Simulation summary

Calculations on monoclinic InAlGa4As2Sb4 in C2 with LDA (remark: doubtful: it includes the strain energy of another functional's geometry) yield a ΔH_mix relative to Ga2AlAsSb2 (Imm2) and Ga2InAsSb2 (Imm2) of -0.623 meV/atom.